First-principles data

At the r2SCAN with spin–orbit coupling level, CuLaCaSe₂S (Cmcm) shows a σ_aa/τ at zero doping and T = 900 K of 0.0023 ×10¹⁸ per Ω m s, a conductivity-to-relaxation-time ratio (undoped, b direction, 900 K) of 0.0011 ×10¹⁸ per Ω m s and an intrinsic c-axis conductivity normalised by the relaxation time τ at 900 K of 0.00085 ×10¹⁸ per Ω m s.